Computed values

* rhombohedral Cd3Te4 [R-3m]: r2SCAN+rVV10 mean atomic volume 34.6 Å3/atom